At the BEEF-vdW on rev-vdW-DF2 geometries level, an ordered monolayer of the carboxylic acid C13H26O2 (R-COOH → RCOO* + ½ H2, R = dodecyl) on adsorbate-free Ti(0001) surface (molecular coverage 5.39 nm⁻², 2 per periodic cell) (remark: this kind of calculation missed its lab check; r2SCAN+rVV10's magnetism here may be an artefact; such changes were mostly too negative; a carboxylate has bent over, and binds through its carbon too; without spin, though the layer may be magnetic) shows a change in work function on coating of -1.25 eV.
At the B2GP-PLYP-D3(BJ)//ωB97X-D3(BJ) level, the gas-phase dissociative electron attachment e⁻ + Mg(OiPr)2 → Mg(OiPr)⁻ + OiPr (remark: not checked against measurements) shows a thermochemical threshold energy at 0 K of 2.97 eV.
At the ωB97X-D3(BJ) level, gaseous S(OH)(OtBu)⁺ (doublet, cation of: (tert-butoxo)(hydroxo)sulfur) shows a shortest S-O distance (center to ligand) of 1.499 Å, a longest S-O distance (center to ligand) of 1.586 Å and a O-S-O angle of 104 degrees.
According to RPBE//rev-vdW-DF2, the reaction Ru(acac)2(CO)2* → Ru(acac)2(CO)* + CO* on Ru(0001) precovered with 4.4 C2H5 per nm² (1.59 nm² cell, acac: acetylacetonate) (remark: the layer rearranges into a higher form than its reference, and a lower one may exist; the search may have missed a lower arrangement of the layer) has an energy of the transition state less that on the clean surface, both relative to the gas of 3.26 eV.
At the r2SCAN on HSE06 geometries level, the C–Hf complex (C_Al–Hf_Al) in alpha-aluminum(III) oxide [R-3c, No. 167] (charge +1, spin 1/2, about C3 symmetry, nucleus: O with 2 Al at 1.77 to 1.80 Å and 1 Hf at 1.99 Å, 2.65 Å from the atom with the most spin, mean of 3 alike) (remark: this charge is never the stable one; in a test radical the isotropic part was over 25% off the all-electron value) shows an isotropic ¹⁷O hyperfine coupling a of -8.01 MHz and an axial ¹⁷O hyperfine coupling b (A∥ = a + 2b) of -3.30 MHz.
According to r2SCAN+rVV10, the reaction W-O + HBr → W-Br + H-O of one molecule with one W-O bond in amorphous WO3 network (at one 1.7 Å bond picked for a low transition state, with the attacked W bonded to 4 O, and the leaving O to 1 W, in the product) (remark: a learned potential made the glass; other bonds change too; its cells are open ones, with large voids; the molecule splits at another bond first; the attacked bond doesn't fully break) has a Bader charge of the attacked W of 2.96 e, a Bader charge of the leaving O of -1.11 e, a Bader charge of the molecule's Br of -0.47 e and a Bader charge of the transferred H of 0.68 e.
At the LAK on r2SCAN geometries level, an O atom (bonded to 1 In and 2 Zn; 3.90 Å from the defect) at interstitial H (charge +1; as a hydroxyl; nearest metals In at 2.5 Å, In at 2.6 Å, Ga at 2.6 Å, Zn at 2.7 Å and In at 2.7 Å) in amorphous In-Ga-Zn oxide (In:Ga:Zn = 2:1:3) (remark: such values missed their lab check; a learned potential made the glass) shows a quadrupole coupling C_Q of ¹⁷O of -3.17 MHz.
According to HSE06 hybrid DFT, the S–Ti complex (S_O–Ti_Hf) in monoclinic hafnium(IV) oxide (charge -1, spin 1/2, on the O site with 3 Hf at a mean 2.08 Å, about C1 symmetry, nucleus: O with 1 Ti at 1.91 Å and 2 Hf at 2.03 to 2.12 Å, 1.91 Å from the atom with the most spin) has a net p spin on the atom (in its PAW sphere) of -0.010 electrons.
At the LAK on r2SCAN geometries level, a Ga atom (bonded to 4 O; 3.90 Å from the defect) at an O vacancy holding one H (charge +1; as H on metal; the missing O was bonded to 1 Ga and 2 Zn; nearest metals Zn at 1.7 Å, Zn at 2.0 Å, Ga at 2.9 Å, Ga at 3.0 Å and Ga at 3.4 Å) in amorphous gallium zinc oxide with an atomic Ga:Zn ratio of 1:1 (remark: such values missed their lab check; a learned potential made the glass) shows a quadrupole coupling C_Q of ⁷¹Ga of 15.7 MHz.
According to r2SCAN meta-GGA, an O atom (bonded to 3 Ga; 2.95 Å from the defect) at interstitial H (charge -1; as H on metal; nearest metals Ga at 1.6 Å, Ga at 2.0 Å, Ga at 3.1 Å, Ga at 3.6 Å and Ga at 3.6 Å) in amorphous form of Ga2O3 (remark: not checked against measurements; a learned potential made the glass; usually not the lowest form at this charge; without the cell's charged background, about 0.2 eV higher per unit of positive charge; with the core hole its sign may differ) has an initial-state O 1s binding-energy shift (relative to its element's mean in the defect-free film) of -0.11 eV and an initial-state O 1s binding-energy shift (relative to the same atom without the defect) of -0.03 eV.
At the LAK on r2SCAN geometries level, a Zn atom (bonded to 4 O; 2.54 Å from the defect) at interstitial H (charge -1; as H on metal; nearest metals In at 1.8 Å, Zn at 1.9 Å, Zn at 2.5 Å, Zn at 3.0 Å and Zn at 3.0 Å) in amorphous phase of In-Ga-Zn-O with 1:3:6 cation stoichiometry (remark: such values missed their lab check; a learned potential made the glass; usually not the lowest form at this charge) shows a quadrupole coupling C_Q of ⁶⁷Zn of -19.5 MHz.
According to r2SCAN+rVV10, the etch step COF2(g) → CO (on 1 C) + 2 F (each on 1 Si) (COF2 breaking its C-F bond) on bare 4H polytype SiC(11-20) (1.07 nm^2 surface supercell) (remark: not checked against measurements; no saddle was found) has an activation barrier (from the start of the path) of 0.00 eV.
At the harmonic transition-state theory on rev-vdW-DF2 level, the reaction AlCl* → Al* + Cl* on Al/Rh-terminated RhAl(110) precovered with 4.9 AlCl per nm² (cell cross-section 1.01 nm^2) (remark: this method missed its lab check on clean surfaces' barriers; the barrier may be too high, as the path starts above the reactants' lowest state) shows a log10 of the forward rate constant in s⁻¹ (200 °C) of -6.9, a log10 of the forward rate constant in s⁻¹ (300 °C) of -3.6 and a log10 of the forward rate constant in s⁻¹ (400 °C) of -1.2.
According to r2SCAN on HSE06 geometries, F on O's site next to Zr on Y's site in cubic Y2O3 [Ia-3] (charge +1, spin 1/2, on the Y site with 6 O at a mean 2.28 Å, about C1 symmetry, nucleus: O with 4 Y at 2.24 to 2.32 Å, 3.9 Å from the atom with the most spin) has a quadrupole coupling eQVzz/h of ¹⁷O of -0.72 MHz and a net spin on the atom (in its Voronoi cell) of 0.032 electrons.
At the rev-vdW-DF2 level, chlorine loss from adsorbed SiCl2F (SiCl2F* → SiClF* + Cl*) on the Si/Ti-terminated C54-TiSi2(131) slab with bulk axes a < b < c shows a Si-Cl distance in the transition state (breaking bond) of 2.80 Å, a magnitude of the transition state's imaginary frequency (rigid slab) of 110 cm-1, a net Bader charge on the adsorbate in the transition state of -0.90 e and a zero-point correction to the forward barrier of -0.01 eV.
According to DFT (PBEsol), randomly distributed substitutional Ti on Sc sites in scandium trialuminide [Pm-3m, No. 221] (2.9 defects per 100 lattice sites, i.e. 12% of the Sc sublattice) has a root-mean-square displacement of the atoms from their lattice sites of 0.03 Å and a largest principal strain against the perfect crystal at equal volume (in any cell, uncertain by up to 2 points) of 0.1 %.
According to r2SCAN on PBEsol geometries, randomly placed Cl atoms on Al sites in Al3Ti [I4/mmm] (D022 structure, 6.2 per 100 lattice sites, or 8% of the Al sites) has a rough share of the projected density of states at the Fermi level (on Ti) of 86 %, a rough share of the projected density of states at the Fermi level (on Al) of 11 % and a rough share of the projected density of states at the Fermi level (on Cl) of 4 %.
At the r2SCAN meta-GGA level, an O atom (bonded to 4 In at 2.09 to 2.49 Å) (the lower in coupling of 2 such) in amorphous indium zinc oxide with an atomic In:Zn ratio of 5:1 (no defects, quench #3) (remark: such values missed their lab check; a learned potential made the glass; the sign means little, as η is near 1) shows a quadrupole coupling C_Q of ¹⁷O of -1.51 MHz and a field-gradient asymmetry η of 0.98.
According to HSE06 hybrid DFT, the Ca–Mg complex (Ca_Ga–Mg_Ga) in gallium mononitride (charge 0, spin 1, about C1 symmetry, nucleus: N with 2 Ga at 1.93 Å, 1 Mg at 2.09 Å and 1 Ca at 2.23 Å, with the most spin) has an isotropic ¹⁴N hyperfine coupling a of 12.2 MHz, an axial ¹⁴N hyperfine coupling b (A∥ = a + 2b) of 18.4 MHz, a quadrupole coupling eQVzz/h of ¹⁴N of 4.85 MHz, a field-gradient asymmetry η of 0.47, a net spin on the atom (in its Voronoi cell) of 0.796 electrons and a net s spin on the atom (in its PAW sphere) of 0.019 electrons.
According to LAK on r2SCAN geometries, an O atom (bonded to 2 In and 1 Zn; to 2 In and 2 Zn without the defect; 3.33 Å from the defect) at interstitial H (charge +1; as a hydroxyl; nearest metals Zn at 2.4 Å, In at 2.5 Å, Zn at 2.5 Å, In at 2.6 Å and Zn at 3.0 Å) in amorphous indium zinc oxide with an atomic In:Zn ratio of 1:3 (remark: such values missed their lab check; a learned potential made the glass) has a quadrupole coupling C_Q of ¹⁷O of 2.53 MHz.
According to LC-ωPBE-D3(BJ)/SMD//B3LYP-D4, the aqueous cleavage of the Si-O bond of Si(OH)2F-OH by HF2⁻ with NH4⁺ (3 further explicit waters, etchant at 1 mol/L, its parts already together, associative path) (remark: this method missed its lab check) has a Gibbs energy of the reactant complex relative to the separated reactants (25 °C) of 5.6 kJ/mol, a Gibbs energy of the first transition state relative to the separated reactants (Si-F forms and H transfer, 25 °C) of 35.1 kJ/mol, a Gibbs energy of the first intermediate relative to the separated reactants (adduct, 25 °C) of 10.2 kJ/mol, a Gibbs energy of the second intermediate relative to the separated reactants (adduct, 25 °C) of 21.3 kJ/mol, a Gibbs energy of the third transition state relative to the separated reactants (Si-O breaks, 25 °C) of 34.7 kJ/mol and a Gibbs energy of the product complex relative to the separated reactants (25 °C) of -6.4 kJ/mol.
According to PBEsol on r2SCAN+rVV10 geometries, a vacuum-separated Hf0.5Zr0.5O2 (111) slab containing 6 cation planes and constructed from the non-centrosymmetric orthorhombic structure (space group Pca2_1) (polar axis c, Hf and Zr in alternate planes, with 1 × (OH⁻ added on the positive face and H⁺ added on the negative face), doped with 2 Y for Hf and 1 O vacancy per 45 Å² cell, dopants in the outermost cation layer at the polarization's positive face) (remark: not checked against measurements; includes a lasting rearrangement of the host; sensitive to the arrangement of H) has a change on doping in the vacuum-level step (polarization's positive face minus polarization's negative face) of -0.89 eV.
According to r2SCAN meta-GGA, an O atom (bonded to 1 In and 2 Zn; 3.79 Å from the defect) at an O vacancy with one H 3.5 Å away (charge -1; as H on metal; the missing O was bonded to 1 In, 1 Ga and 1 Zn; the metals nearest to the vacant site are Zn at 1.7 Å, In at 1.9 Å, In at 2.4 Å, Zn at 3.3 Å and In at 3.4 Å) in amorphous phase of In-Ga-Zn-O with 2:1:2 cation stoichiometry (remark: such values missed their lab check; a learned potential made the glass; it may ionize in a larger cell; metals trap two of the electrons, and in HSE06 such forms are almost never as stable as charge +1) has a quadrupole coupling C_Q of ¹⁷O of 6.02 MHz and a field-gradient asymmetry η of 0.34.
At the r2SCAN ΔSCF on r2SCAN+rVV10 geometries level, a surface Co atom (bonded to 9 Co, and to Ta of the adsorbate; 0.1 Å below the adsorbate-free surface's top heavy atom) beside intact adsorbed TaCl5 on bare Co(0001) (coverage 1.19 per nm²) (remark: its lab check passed, but had no case like this; about the mean of a spin-split line) shows a core-level Co 2p3/2 binding-energy shift (relative to the substrate's own line) of 0.07 eV, an initial-state part of the Co 2p3/2 shift (relative to the substrate's own line) of -0.06 eV and a final-state (screening) part of the Co 2p3/2 shift (relative to the substrate's own line) of 0.13 eV.
At the RPBE-D3//r2SCAN+rVV10 level, XeF2 adsorbed on hydroxylated wurtzite ZnO(0001), with 5.6 bridging OH per nm² (coverage 0.92 per nm², reacted: split into Xe (unbound) and 2 × F (on Zn), 2 Xe-F bonds opened) (remark: not checked against measurements; the slab has an unscreened polarization field; other products may be lower) shows a reactive adsorption energy from the gas (negative if exothermic) of -2.66 eV.
According to BEEF-vdW on rev-vdW-DF2 geometries, an ordered monolayer of the carboxylic acid C11H5F17O2 (R-COOH → RCOO* + ½ H2, R = 1H,1H,2H,2H-perfluorodecyl) on bare ZrN(100) (2.73 molecules per nm², 2 per cell) (remark: this kind of calculation missed its lab check; such changes were mostly too negative) has a change in work function on coating of 0.79 eV.
According to DD-PBE0 on HSE06 geometries, the Al–C complex (Al_C–C_i) in cubic diamond (carbon) (charge 0, spin 1/2, about C1 symmetry, nucleus: C with 4 C at 1.50 to 1.56 Å, 2.18 Å from the atom with the most spin) has an isotropic ¹³C hyperfine coupling a of 45.3 MHz, an axial ¹³C hyperfine coupling b (A∥ = a + 2b) of 4.12 MHz and a net spin on the atom (in its Voronoi cell) of 0.035 electrons.
According to r2SCAN+rVV10, the etch step (*Si)2(*SiH)Si• + SF4(g) → (*Si)2(*SiH)SiF + SF3(g) (the dangling bond taking F from SF4) on Si(100)-(2×1), with one H on each dimer atom (1.18 nm² cell) (remark: a structure isn't fully relaxed) has a length of the new Si-F bond in the product of 1.62 Å.
According to G0W0@ωB97X-D3(BJ)//ωB97X-D3(BJ), gaseous NClBr2 (name: dibromochloroamine) has a binding energy of occupied level 1 (counted from the highest, with levels of like energy grouped) of 10.0 eV, a binding energy of occupied level 2 (counted from the highest, with levels of like energy grouped) of 10.8 eV, a binding energy of occupied level 3 (counted from the highest, with levels of like energy grouped) of 11.2 eV, a binding energy of occupied level 4 (counted from the highest, with levels of like energy grouped) of 11.5 eV, a binding energy of occupied level 5 (counted from the highest, with levels of like energy grouped) of 12.4 eV and a binding energy of occupied level 6 (counted from the highest, with levels of like energy grouped) of 12.5 eV.
According to r2SCAN+rVV10//rev-vdW-DF2, SiH2Cl2 on Co/Si-terminated CoSi(100) with preadsorbed Cp (1.9 nm⁻²) (cell cross-section 1.56 nm^2) (remark: the same calculation in rev-vdW-DF2 missed its lab check on clean surfaces; the slab's lower magnetic state isn't used) has an adsorption energy (negative if bound) of -2.08 eV.
At the PBE0-D3(BJ)//ωB97X-D3(BJ) level, the vapor-phase ligand metathesis of ReF6 with Al(CH3)2Cl giving ReClF5 and Al(CH3)2F (remark: not checked against measurements; strong spin-orbit coupling is left out) shows a transition-state enthalpy at 298 K (relative to the separated reactants, doublet path, step 1 of 2) of 2.4 kJ/mol.
According to harmonic transition-state theory on rev-vdW-DF2, the reaction Al(C2H5)(Cp)* → Al(C2H5)* + (Cp)* on Al-terminated Ni2Al3(10-11) (remark: this method missed its lab check on barriers; an adsorbate's ring lies on the surface, and has nearly left its metal; the saddle has no imaginary mode on a rigid slab) has a log10 of the forward rate constant in s⁻¹ (200 °C) of 12.4, a log10 of the forward rate constant in s⁻¹ (300 °C) of 12.4 and a log10 of the forward rate constant in s⁻¹ (400 °C) of 12.5.